Simulation summary

| formula | space group | case | method | remark | result |
|---|---|---|---|---|---|
| C16H8Br2As2O2 | P21/c | - | TASK | doubtful: the cells may differ in a second way, such as a distortion that only some of them made, so their differences needn't come from the stated change | hole mass (harmonic mean over directions) 0.579 m_e |
| C26H18N4Ni | Cmc21 | at 6 GPa | DFT-LDA | - | hole mass (harmonic mean over directions) 1.430 m_e |
| CsSbTe2 | R3m | [0001]–[11-20] shear strain: +1.2% | r2SCAN meta-GGA | doubtful | hole mass (harmonic mean over directions) 1.397 m_e |
| Tl2SCl4Br2 | I4/mmm | - | GLLB-SC | - | hole mass (harmonic mean over directions) 2.299 m_e |
| C11H24Cl6In2Te2 | P-1 | - | rVV10 | - | hole mass (harmonic mean over directions) 3.149 m_e; shear modulus (Hill average) 4.08 GPa; Young's modulus (Hill average) 10.85 GPa; Poisson's ratio (Hill average) 0.330 |
| ScAu3O6 | P-1 | - | AM05 | doubtful | hole mass (harmonic mean over directions) 1.632 m_e |
| Sr2BiSbO6 | R-3 | at 8 GPa | N12 | - | hole mass (harmonic mean over directions) 1.129 m_e |
| RbMgCuTe2 | I-4m2 | +3% uniaxial strain along [110] | OFR2 | doubtful | hole mass (harmonic mean over directions) 0.623 m_e |